DFT results

compound  symmetry  system  theory  remark  result
Ag2Cu5Al5  P3m1  Au substituting for Ag (next to 9 Ag and 3 Cu), 1 in 8  r2SCAN  -  cell length a 2.787 Å; cell parameter along the c axis 25.34 Å; average distance from the dopant site to its 12 nearest neighbors 2.813 Å; change in average atomic volume 0.100 %
MnCr₂TeO₈  Cmmm  -  HSE06  not the ground state  maximum spin magnetic moment on a single atom 2.882 Bohr magnetons
Ti2GaN  P63/mmc  Bi substituting for Ti, 1 in 16  LDA  doubtful: it includes the strain energy of another functional's geometry  ΔE_sub 5.61 eV
Ni₂CuIn₂(112̄0) slab  P3m1  4.2 Å thick film  LDA  -  electron work function 4.59 eV
InAl₄BAs₆  P3m1  germanium-for-arsenic substitution (site 4 of 6), 1/24 substitution  LDA  doubtful  total magnetization of the cell 0.000 Bohr magnetons; maximum spin magnetic moment on a single atom 0.000 Bohr magnetons
ScHf₂B₆  P3̄1m  -  PBEsol  -  density of states within about 0.4 eV of the Fermi energy 0.167 states/eV per atom
LiCd2AlSe4  I-4  Pb substituting for Al, 1 in 5  mTASK  -  total magnetization of the cell 0.981 Bohr magnetons; maximum spin magnetic moment on a single atom 0.148 Bohr magnetons
RuAgO₄  P1̄  -  PBEsol+DMFT  -  highest long-lived on-site d-electron moment in the paramagnetic (PM) phase 0.376 Bohr magnetons; largest instantaneous d-shell moment m_inst 1.656 Bohr magnetons; quasiparticle mass enhancement 1.284
TiTaPtAl3  Amm2  (110) surface, 8.2 Å film  HSE06  -  density of states within about 0.2 eV of the Fermi energy 0.420 states/eV per atom
CrAlSe₃  Cmc2₁  neutral aluminum monovacancy, supercell size: 30 atoms  r2SCAN+rVV10  doubtful  total magnetization of the cell 15 Bohr magnetons; maximum spin magnetic moment on a single atom 3.045 Bohr magnetons
TaMoN  P4/nmm  As substituting for N, 12.5% As  rev-vdW-DF2  -  density of states within about 0.4 eV of the Fermi energy 0.270 states/eV per atom
La6As3TeSe2  P-1  neutral La vacancy (next to 3 As, 1 Se and 2 Te), 36-atom cell, from the pure elements  HSE06  doubtful: it includes the strain energy of another functional's geometry  defect formation energy 3.35 eV
Ba₂AuSi  R3m  neutral barium monovacancy (site 2 of 2), vs. pure elements, 28 atoms/cell  PBEsol  -  defect formation energy 2.02 eV
FePt₂Ni(100) slab  I4̄m2  3.7 Å thick film  r2SCAN+rVV10  -  total magnetic moment per atom 1.26 Bohr magnetons per atom
Ag4Cu  C2/m  -  LDA  -  density of states within about 0.4 eV of the Fermi energy 0.273 states/eV per atom
Mg3RhAg2  P-3m1  (10-10) surface, 11.8 Å film  BLYP  -  density of states within about 0.2 eV of the Fermi energy 0.391 states/eV per atom
Ti₃Al₇  C2/m  -  MACE-MPA-0 (machine-learned potential)  -  cell volume per atom 15.7 Å3/atom
ZrSnS3Se  Cm  sheet, 2 layers  rVV10  doubtful: the smearing may have much effect on the result  ionisation energy 6.39 eV
SrMg4  I4/m  (110) surface, 10.2 Å film  rev-vdW-DF2  doubtful: it includes the strain energy of another functional's geometry  specific surface energy 0.63 J m⁻²
Ag₈As  I4/mmm  lithium-for-silver substitution (next to 11 Ag and 1 As), 1/24 substitution  PBEsol  -  density of states within about 0.4 eV of the Fermi energy 0.298 states/eV per atom
Mg₂Sc₃Pd₄  P3̄m1  -  HSE06  -  computed band gap 0.00 eV
ScAgAs2  P4/nmm  -  PET-OMat-S (machine-learned potential)  -  Voigt–Reuss–Hill shear modulus 38.77 GPa; VRH-averaged elastic modulus E 101.0 GPa; elastic stiffness c11 142.5 GPa; elastic stiffness c12 84.21 GPa; elastic stiffness c13 56.37 GPa; elastic stiffness c33 105.7 GPa
Sr₈Sb₅Te  I4̄  germanium-for-antimony substitution (site 1 of 2), 1/10 substitution  r2SCAN  -  density of states within about 0.4 eV of the Fermi energy 0.489 states/eV per atom
Cd₅Hg₃Se₆Te₂  P1  neutral mercury monovacancy (next to 4 Se), vs. pure elements, 32 atoms/cell  TPSS  doubtful: it includes the strain energy of another functional's geometry  defect formation energy 1.81 eV